Simulation summary

When Sr2ZrPd3Sb4 [P-4m2] is calculated with HISS, the calculated Eg is 0.0 eV. When Gd2PdAl4Si2 [I4/mmm] is calculated with PBEsol, the calculated Eg is 0.0 eV.